Q: What does LAK on r²SCAN geometries give for rutile GeO2 (P42/mnm) with Nb on 2.08% of the Ge sites (7.5×10²⁰ cm⁻³) (periodic array of neutral dopants, at the undoped r2SCAN lattice, no spin-orbit coupling) (remark: not checked against measurements)?
A: The mean energy of the lowest Nb d resonance in the majority spin channel of the conduction band relative to the VBM is 4.02 eV, the onset of the lowest majority-spin Nb d-derived states in the conduction band above the VBM is 4.01 eV, the top of the lowest Nb d level for majority spin inside the conduction band, VBM-referenced is 4.03 eV, the electron filling of the lowest-lying majority-spin niobium d level within the conduction band is 0.0 % and the Nb weight of the lowest majority-spin Nb d level in the conduction band is 71 %.